DFT results

formula; symmetry; case; theory; remark; result
Ir2Pt; P-3m1; Ag substituting for Pt, 1 in 9; PBEsol; -; density of states N(E) averaged over approximately E_F ± 0.4 eV 1.125 states/eV per atom
BaNi₄Ga₆; P6̄m2, No. 187; neutral interstitial hydrogen, 33 atoms per supercell, pure elements as reference; MACE-MPA-0 (machine-learned potential); doubtful: a label or description may not fit the structure that was computed; defect formation energy -0.11 eV
ordered Mg₀.₂₅Cd₀.₅Hg₀.₂₅Te; R3m, No. 160; (112̄0)-oriented surface, 6.9 Å slab; WC; doubtful: it includes the strain energy of another functional's geometry; E_surf 0.32 J m-2
FrRuF₆; R3̄m, No. 166; -; r2SCAN+D3(BJ); -; magnetization M 0.38 Bohr magnetons per atom